Relaxed structures from a DFT study of the reaction CoCp(CO)2 → Co(C5H5)(CO)* + CO* (dissociative adsorption) on bare Pd(111)

They can include metastable forms and reference structures, such as a clean host or a free molecule. Learned potentials proposed many of the starting structures, and made any amorphous part.

A slab (C7CoH5O2Pd64, net moment 23.7 μB), relaxed in r2SCAN+rVV10 with the first 32 atoms held:
79
Lattice="11.0037 0 0 -5.5019 9.5295 0 0 0 25" pbc="T T F"
Pd 0 1.589 6
Pd 2.751 1.589 6
Pd 5.503 1.589 6
Pd 8.254 1.589 6
Pd -1.375 3.971 6
Pd 1.375 3.971 6
Pd 4.127 3.971 6
Pd 6.878 3.971 6
Pd -2.751 6.354 6
Pd 0 6.354 6
Pd 2.751 6.354 6
Pd 5.503 6.354 6
Pd -4.127 8.736 6
Pd -1.376 8.736 6
Pd 1.375 8.736 6
Pd 4.127 8.736 6
Pd 1.375 0.794 8.246
Pd 4.127 0.794 8.246
Pd 6.878 0.794 8.246
Pd 9.629 0.794 8.246
Pd 0 3.177 8.246
Pd 2.751 3.177 8.246
Pd 5.503 3.177 8.246
Pd 8.254 3.177 8.246
Pd -1.375 5.559 8.246
Pd 1.375 5.559 8.246
Pd 4.127 5.559 8.246
Pd 6.878 5.559 8.246
Pd -2.751 7.942 8.246
Pd 0 7.942 8.246
Pd 2.751 7.942 8.246
Pd 5.503 7.942 8.246
Pd 0.005 0.002 10.468
Pd 5.507 0 10.466
Pd 8.254 0.003 10.468
Pd -1.373 2.385 10.469
Pd 1.379 2.392 10.468
Pd 4.129 2.406 10.474
Pd 6.879 2.393 10.468
Pd -2.749 4.768 10.473
Pd 0.003 4.768 10.473
Pd 2.757 4.78 10.504
Pd 5.5 4.78 10.504
Pd -1.373 7.148 10.467
Pd 1.397 7.139 10.498
Pd 4.129 7.144 10.504
Pd 6.86 7.139 10.498
Pd -2.751 9.528 10.466
Pd 0.003 1.604 12.723
Pd 2.749 1.584 12.707
Pd 5.512 1.584 12.706
Pd 8.259 1.603 12.723
Pd -1.371 3.973 12.729
Pd 1.369 3.969 12.735
Pd 6.893 3.97 12.733
Pd -2.723 6.357 12.724
Pd -0.018 6.356 12.723
Pd -1.371 8.741 12.723
Pd -4.102 8.765 12.727
Pd 1.361 8.765 12.725
Pd 4.132 8.777 12.713
Pd 4.131 3.941 12.768
Pd 2.719 6.38 12.854
Pd 5.544 6.381 12.854
H 4.148 2.57 14.785
C 2.801 6.845 14.787
C 5.465 6.847 14.787
Co 4.135 5.591 14.992
C 4.142 3.459 15.413
O 2.125 7.606 15.373
O 6.141 7.61 15.372
H 1.964 3.843 15.71
H 6.315 3.863 15.723
C 2.988 4.093 15.951
C 5.288 4.103 15.958
C 3.422 5.111 16.856
C 4.838 5.118 16.86
H 2.781 5.777 17.412
H 5.469 5.79 17.42

A slab (C7CoH5O2Pd64, net moment 23.8 μB), relaxed in r2SCAN+rVV10 with the first 32 atoms held:
79
Lattice="11.0037 0 0 -5.5019 9.5295 0 0 0 25" pbc="T T F"
Pd 0 1.589 6
Pd 2.751 1.589 6
Pd 5.503 1.589 6
Pd 8.254 1.589 6
Pd -1.375 3.971 6
Pd 1.375 3.971 6
Pd 4.127 3.971 6
Pd 6.878 3.971 6
Pd -2.751 6.354 6
Pd 0 6.354 6
Pd 2.751 6.354 6
Pd 5.503 6.354 6
Pd -4.127 8.736 6
Pd -1.376 8.736 6
Pd 1.375 8.736 6
Pd 4.127 8.736 6
Pd 1.375 0.794 8.246
Pd 4.127 0.794 8.246
Pd 6.878 0.794 8.246
Pd 9.629 0.794 8.246
Pd 0 3.177 8.246
Pd 2.751 3.177 8.246
Pd 5.503 3.177 8.246
Pd 8.254 3.177 8.246
Pd -1.375 5.559 8.246
Pd 1.375 5.559 8.246
Pd 4.127 5.559 8.246
Pd 6.878 5.559 8.246
Pd -2.751 7.942 8.246
Pd 0 7.942 8.246
Pd 2.751 7.942 8.246
Pd 5.503 7.942 8.246
Pd 2.754 0.002 10.466
Pd -1.369 2.38 10.473
Pd 1.382 2.403 10.499
Pd 4.131 2.378 10.468
Pd 6.883 2.379 10.469
Pd -2.739 4.759 10.468
Pd 0.017 4.759 10.503
Pd 2.752 4.765 10.504
Pd 5.508 4.764 10.467
Pd -1.353 7.135 10.473
Pd 1.389 7.135 10.503
Pd 4.112 7.132 10.498
Pd 6.878 7.144 10.466
Pd -5.498 9.528 10.468
Pd 0.011 9.523 10.468
Pd 2.757 9.525 10.473
Pd -0.002 1.564 12.724
Pd 2.773 1.554 12.726
Pd 5.522 1.579 12.724
Pd 8.261 1.583 12.729
Pd 4.169 3.946 12.712
Pd -1.375 3.957 12.733
Pd 6.896 3.958 12.723
Pd -2.751 6.346 12.705
Pd 5.544 6.352 12.727
Pd -4.116 8.73 12.724
Pd -1.369 8.74 12.705
Pd 1.388 8.742 12.733
Pd 4.147 8.75 12.724
Pd -0.018 6.364 12.764
Pd 1.387 3.923 12.855
Pd 2.801 6.366 12.854
C 1.813 3.767 14.793
C 3.162 6.058 14.789
H -1.215 7.048 14.778
Co 1.405 5.551 14.991
O 2.125 2.802 15.385
O 4.161 6.25 15.374
C -0.442 6.614 15.408
H -1.178 4.533 15.734
H 0.979 8.311 15.693
C 0.684 7.301 15.94
C -0.456 5.304 15.963
C 1.35 6.422 16.849
C 0.647 5.192 16.864
H 0.914 4.314 17.431
H 2.249 6.646 17.402

A slab (C7CoH5O2Pd64, net moment 23.8 μB), relaxed in r2SCAN+rVV10 with the first 32 atoms held:
79
Lattice="11.0037 0 0 -5.5019 9.5295 0 0 0 25" pbc="T T F"
Pd 0 1.589 6
Pd 2.751 1.589 6
Pd 5.503 1.589 6
Pd 8.254 1.589 6
Pd -1.375 3.971 6
Pd 1.375 3.971 6
Pd 4.127 3.971 6
Pd 6.878 3.971 6
Pd -2.751 6.354 6
Pd 0 6.354 6
Pd 2.751 6.354 6
Pd 5.503 6.354 6
Pd -4.127 8.736 6
Pd -1.376 8.736 6
Pd 1.375 8.736 6
Pd 4.127 8.736 6
Pd 1.375 0.794 8.246
Pd 4.127 0.794 8.246
Pd 6.878 0.794 8.246
Pd 9.629 0.794 8.246
Pd 0 3.177 8.246
Pd 2.751 3.177 8.246
Pd 5.503 3.177 8.246
Pd 8.254 3.177 8.246
Pd -1.375 5.559 8.246
Pd 1.375 5.559 8.246
Pd 4.127 5.559 8.246
Pd 6.878 5.559 8.246
Pd -2.751 7.942 8.246
Pd 0 7.942 8.246
Pd 2.751 7.942 8.246
Pd 5.503 7.942 8.246
Pd 0.006 -0.001 10.469
Pd 2.755 0.001 10.466
Pd -1.368 2.378 10.473
Pd 1.383 2.404 10.501
Pd 4.132 2.377 10.467
Pd 6.884 2.378 10.469
Pd -2.739 4.758 10.467
Pd 0.017 4.756 10.5
Pd 2.752 4.764 10.505
Pd 5.509 4.763 10.467
Pd -4.125 7.144 10.467
Pd -1.353 7.134 10.473
Pd 1.39 7.133 10.503
Pd 4.115 7.133 10.496
Pd 0.012 9.521 10.469
Pd 2.757 9.524 10.474
Pd 0.002 1.568 12.727
Pd 2.772 1.556 12.727
Pd 5.522 1.574 12.723
Pd 8.262 1.582 12.729
Pd 4.167 3.939 12.71
Pd -1.377 3.955 12.734
Pd 6.897 3.955 12.721
Pd -2.747 6.344 12.706
Pd 5.552 6.352 12.726
Pd -4.111 8.732 12.725
Pd -1.369 8.736 12.708
Pd 1.387 8.736 12.736
Pd 4.153 8.753 12.724
Pd -0.021 6.355 12.759
Pd 2.813 6.369 12.845
Pd 1.384 3.931 12.865
C 1.74 3.813 14.815
C 3.223 6.024 14.763
H -1.372 6.685 14.871
Co 1.442 5.626 14.987
O 4.247 6.144 15.326
O 1.979 2.851 15.443
H 0.632 8.42 15.357
C -0.488 6.491 15.472
C 0.546 7.421 15.765
H -0.816 4.397 16.17
C -0.22 5.297 16.199
C 1.443 6.806 16.687
C 0.97 5.497 16.966
H 2.343 7.251 17.081
H 1.436 4.774 17.617

A slab (C7CoH5O2Pd64, net moment 23.7 μB), relaxed in r2SCAN+rVV10 with the first 32 atoms held:
79
Lattice="11.0037 0 0 -5.5019 9.5295 0 0 0 25" pbc="T T F"
Pd 0 1.588 6
Pd 2.751 1.588 6
Pd 5.502 1.588 6
Pd 8.254 1.588 6
Pd -1.376 3.971 6
Pd 1.376 3.971 6
Pd 4.127 3.971 6
Pd 6.878 3.971 6
Pd -2.751 6.354 6
Pd 0 6.354 6
Pd 2.751 6.354 6
Pd 5.502 6.354 6
Pd -4.127 8.736 6
Pd -1.376 8.736 6
Pd 1.376 8.736 6
Pd 4.127 8.736 6
Pd 1.376 0.794 8.246
Pd 4.127 0.794 8.246
Pd 6.878 0.794 8.246
Pd 9.629 0.794 8.246
Pd 0 3.177 8.246
Pd 2.751 3.177 8.246
Pd 5.502 3.177 8.246
Pd 8.254 3.177 8.246
Pd -1.376 5.56 8.246
Pd 1.376 5.56 8.246
Pd 4.127 5.56 8.246
Pd 6.878 5.56 8.246
Pd -2.751 7.942 8.246
Pd 0 7.942 8.246
Pd 2.751 7.942 8.246
Pd 5.502 7.942 8.246
Pd 2.753 0.002 10.465
Pd 1.376 2.379 10.467
Pd 4.125 2.403 10.497
Pd 6.876 2.38 10.472
Pd 9.628 2.38 10.469
Pd -0.001 4.764 10.467
Pd 2.755 4.765 10.504
Pd 5.489 4.76 10.504
Pd 8.246 4.759 10.468
Pd -1.372 7.144 10.465
Pd 1.394 7.133 10.498
Pd 4.116 7.136 10.504
Pd 6.859 7.134 10.474
Pd 0.002 9.528 10.467
Pd 2.751 9.526 10.473
Pd 5.496 9.522 10.468
Pd -0.011 1.579 12.723
Pd 2.738 1.552 12.726
Pd 5.514 1.562 12.723
Pd 8.254 1.584 12.729
Pd 1.342 3.946 12.713
Pd -1.385 3.959 12.723
Pd 6.887 3.958 12.733
Pd -2.741 6.347 12.706
Pd -0.032 6.351 12.724
Pd -4.123 8.74 12.706
Pd -1.376 8.729 12.722
Pd 1.366 8.749 12.723
Pd 4.126 8.743 12.735
Pd 5.531 6.366 12.767
Pd 4.124 3.919 12.853
Pd 2.714 6.368 12.857
C 3.676 3.751 14.784
C 2.366 6.077 14.792
H 6.7 7.094 14.782
Co 4.117 5.528 14.989
O 3.343 2.788 15.367
O 1.377 6.293 15.387
C 5.949 6.619 15.409
H 6.746 4.549 15.66
H 4.487 8.266 15.769
C 6.006 5.293 15.922
C 4.813 7.258 15.981
C 4.919 5.123 16.834
C 4.185 6.334 16.872
H 4.684 4.22 17.375
H 3.291 6.518 17.447

A slab (C7CoH5O2Pd64, net moment 21.7 μB), relaxed in r2SCAN+rVV10 with the first 32 atoms held:
79
Lattice="11.0037 0 0 -5.5019 9.5295 0 0 0 25" pbc="T T F"
Pd 0 1.589 6
Pd 2.751 1.589 6
Pd 5.503 1.589 6
Pd 8.254 1.589 6
Pd -1.375 3.971 6
Pd 1.375 3.971 6
Pd 4.127 3.971 6
Pd 6.878 3.971 6
Pd -2.751 6.354 6
Pd 0 6.354 6
Pd 2.751 6.354 6
Pd 5.503 6.354 6
Pd -4.127 8.736 6
Pd -1.376 8.736 6
Pd 1.375 8.736 6
Pd 4.127 8.736 6
Pd 1.375 0.794 8.246
Pd 4.127 0.794 8.246
Pd 6.878 0.794 8.246
Pd 9.629 0.794 8.246
Pd 0 3.177 8.246
Pd 2.751 3.177 8.246
Pd 5.503 3.177 8.246
Pd 8.254 3.177 8.246
Pd -1.375 5.559 8.246
Pd 1.375 5.559 8.246
Pd 4.127 5.559 8.246
Pd 6.878 5.559 8.246
Pd -2.751 7.942 8.246
Pd 0 7.942 8.246
Pd 2.751 7.942 8.246
Pd 5.503 7.942 8.246
Pd 0.007 0.011 10.49
Pd 8.261 0.001 10.473
Pd -1.368 2.378 10.492
Pd 1.382 2.382 10.494
Pd 4.13 2.385 10.47
Pd 6.882 2.38 10.471
Pd -2.736 4.754 10.487
Pd 0.005 4.755 10.488
Pd 2.745 4.768 10.512
Pd 5.505 4.763 10.47
Pd -1.372 7.143 10.469
Pd 1.38 7.148 10.479
Pd 4.119 7.14 10.49
Pd 6.876 7.145 10.47
Pd -2.74 9.524 10.478
Pd 0.007 9.527 10.482
Pd 2.793 1.564 12.732
Pd 5.509 1.592 12.734
Pd 8.235 1.573 12.738
Pd 4.143 3.954 12.727
Pd 6.885 3.963 12.725
Pd -2.751 6.344 12.722
Pd 5.529 6.347 12.724
Pd -0.016 6.36 12.716
Pd -4.116 8.731 12.729
Pd -1.364 8.725 12.739
Pd 1.393 8.764 12.749
Pd 4.148 8.75 12.727
Pd 0.013 1.564 12.829
Pd -1.389 3.966 12.813
Pd 1.398 3.958 12.823
Pd 2.77 6.348 12.818
C 0 3.169 14.091
Co 1.162 7.284 14.739
C 2.884 6.676 14.787
H -1.559 8.396 15.028
O -0.003 3.199 15.272
O 3.796 6.439 15.484
C -0.679 8.002 15.53
H -1.107 5.805 15.64
H 6.074 0.295 15.864
C -0.464 6.637 15.888
C 0.425 8.766 16.012
C 0.752 6.559 16.612
C 1.305 7.882 16.688
H 1.198 5.658 17.003
H 2.244 8.149 17.146

A slab (C7CoH5O2Pd64, net moment 24.1 μB), relaxed in r2SCAN+rVV10 with the first 32 atoms held:
79
Lattice="11.0037 0 0 -5.5019 9.5295 0 0 0 25" pbc="T T F"
Pd 0 1.589 6
Pd 2.751 1.589 6
Pd 5.503 1.589 6
Pd 8.254 1.589 6
Pd -1.375 3.971 6
Pd 1.375 3.971 6
Pd 4.127 3.971 6
Pd 6.878 3.971 6
Pd -2.751 6.354 6
Pd 0 6.354 6
Pd 2.751 6.354 6
Pd 5.503 6.354 6
Pd -4.127 8.736 6
Pd -1.376 8.736 6
Pd 1.375 8.736 6
Pd 4.127 8.736 6
Pd 1.375 0.794 8.246
Pd 4.127 0.794 8.246
Pd 6.878 0.794 8.246
Pd 9.629 0.794 8.246
Pd 0 3.177 8.246
Pd 2.751 3.177 8.246
Pd 5.503 3.177 8.246
Pd 8.254 3.177 8.246
Pd -1.375 5.559 8.246
Pd 1.375 5.559 8.246
Pd 4.127 5.559 8.246
Pd 6.878 5.559 8.246
Pd -2.751 7.942 8.246
Pd 0 7.942 8.246
Pd 2.751 7.942 8.246
Pd 5.503 7.942 8.246
Pd 5.504 0.005 10.465
Pd 8.26 0.005 10.484
Pd -1.374 2.397 10.482
Pd 1.374 2.383 10.461
Pd 4.128 2.393 10.464
Pd 6.883 2.389 10.472
Pd -2.744 4.767 10.483
Pd -0.001 4.774 10.488
Pd 2.757 4.784 10.493
Pd 5.507 4.776 10.489
Pd -1.367 7.146 10.486
Pd 1.381 7.147 10.508
Pd 4.114 7.147 10.513
Pd 6.868 7.144 10.484
Pd -2.752 9.526 10.462
Pd 5.49 9.528 10.483
Pd 0 1.59 12.726
Pd 2.752 1.592 12.71
Pd 5.511 1.609 12.721
Pd 8.264 1.609 12.733
Pd 1.39 3.938 12.694
Pd 4.138 3.945 12.727
Pd 6.887 3.98 12.734
Pd -2.774 6.363 12.723
Pd -4.109 8.759 12.719
Pd -1.392 8.776 12.722
Pd 1.366 8.788 12.714
Pd -1.36 3.979 12.781
Pd -0.034 6.404 12.789
Pd 5.503 6.353 12.824
Pd 4.124 8.756 12.823
Pd 2.733 6.336 12.915
C 4.162 7.186 14.123
Co 0.928 5.133 14.791
C 0.059 6.729 14.774
H 2.024 2.45 15.115
O 4.209 7.216 15.303
O -0.373 7.627 15.391
C 1.699 3.342 15.637
H 3.574 4.565 15.748
H -0.469 2.933 16.01
C 2.53 4.448 15.996
C 0.385 3.582 16.135
C 1.732 5.382 16.691
C 0.398 4.845 16.772
H 2.058 6.339 17.066
H -0.448 5.335 17.229

A slab (C7CoH5O2Pd64, net moment 21.5 μB), relaxed in r2SCAN+rVV10 with the first 32 atoms held:
79
Lattice="11.0037 0 0 -5.5019 9.5295 0 0 0 25" pbc="T T F"
Pd 0 1.588 6
Pd 2.751 1.588 6
Pd 5.502 1.588 6
Pd 8.254 1.588 6
Pd -1.376 3.971 6
Pd 1.376 3.971 6
Pd 4.127 3.971 6
Pd 6.878 3.971 6
Pd -2.751 6.354 6
Pd 0 6.354 6
Pd 2.751 6.354 6
Pd 5.502 6.354 6
Pd -4.127 8.736 6
Pd -1.376 8.736 6
Pd 1.376 8.736 6
Pd 4.127 8.736 6
Pd 1.376 0.794 8.246
Pd 4.127 0.794 8.246
Pd 6.878 0.794 8.246
Pd 9.629 0.794 8.246
Pd 0 3.177 8.246
Pd 2.751 3.177 8.246
Pd 5.502 3.177 8.246
Pd 8.254 3.177 8.246
Pd -1.376 5.56 8.246
Pd 1.376 5.56 8.246
Pd 4.127 5.56 8.246
Pd 6.878 5.56 8.246
Pd -2.751 7.942 8.246
Pd 0 7.942 8.246
Pd 2.751 7.942 8.246
Pd 5.502 7.942 8.246
Pd -0.002 0.014 10.492
Pd 2.75 0.001 10.468
Pd 8.252 0.006 10.47
Pd -1.376 2.386 10.491
Pd 1.372 2.388 10.493
Pd 4.123 2.383 10.467
Pd 6.875 2.395 10.482
Pd -0.006 4.762 10.492
Pd 2.734 4.767 10.5
Pd 5.499 4.77 10.475
Pd 8.252 4.757 10.505
Pd -1.37 7.145 10.466
Pd 1.392 7.138 10.498
Pd -4.127 7.153 10.471
Pd 4.117 7.15 10.484
Pd 0.005 9.527 10.468
Pd 2.772 1.562 12.73
Pd 5.492 1.579 12.72
Pd 8.214 1.576 12.73
Pd 4.105 3.931 12.715
Pd -2.748 6.372 12.725
Pd -0.013 6.391 12.728
Pd 5.528 6.398 12.728
Pd -1.379 8.736 12.725
Pd 1.367 8.746 12.726
Pd -4.123 8.75 12.733
Pd 4.126 8.757 12.734
Pd -0.009 1.575 12.82
Pd -1.404 3.982 12.816
Pd 1.377 3.974 12.825
Pd 6.847 3.991 12.772
Pd 2.757 6.358 12.832
C -0.022 3.183 14.091
Co 4.459 5.37 14.718
C 2.931 6.365 14.828
H 6.993 3.777 14.975
O -0.019 3.188 15.27
C 6.156 4.283 15.455
H 4.623 2.663 15.634
O 2.184 6.886 15.564
H 6.931 6.359 15.755
C 4.931 3.673 15.863
C 6.152 5.631 15.927
C 4.191 4.624 16.609
C 4.952 5.842 16.649
H 3.214 4.471 17.042
H 4.645 6.763 17.12
